DFT results

The Cu$_{\mathrm{Y}}$ defect in cubic O$_{3}$Y$_{2}$ (charge -1, spin 1/2, on the Y site with 6 O at a mean 2.28 Å, about C1 symmetry, nucleus: Cu with 4 O at 1.96 to 2.13 Å, part of the defect and with the most spin) was studied in DFT-HSE06 (remark: transition-metal guests' couplings missed their lab check; the orbital term is left out, and may be large), where its ⁶³Cu anisotropic hyperfine constant b (A∥ = a + 2b) equals -276 MHz.
Within PBEsol on HSE06 geometries, the S$_{\mathrm{O}}$-Cu$_{\mathrm{Zn}}$ associate in OZn (charge 0, spin 1/2, about Cs symmetry, nucleus: Cu with 3 O at 1.91 to 2.12 Å and 1 S at 2.22 Å, part of the defect and with the most spin) (remark: transition-metal guests' couplings missed their lab check; the orbital term is left out, and may be large) is found to have a ⁶³Cu anisotropic hyperfine constant b (A∥ = a + 2b) of -174 MHz.
The Cu$_{\mathrm{i}}$-Ca$_{\mathrm{Hf}}$ associate in m-HfO$_{2}$ (charge 0, spin 1/2, about C1 symmetry, nucleus: Cu with 4 O at 1.90 to 1.94 Å, 1 Ca at 2.52 Å and 1 Hf at 2.58 Å, part of the defect and with the most spin) was studied in PBEsol on HSE06 geometries (remark: transition-metal guests' couplings missed their lab check; the orbital term is left out, and may be large), where its ⁶³Cu anisotropic hyperfine constant b (A∥ = a + 2b) equals -207 MHz.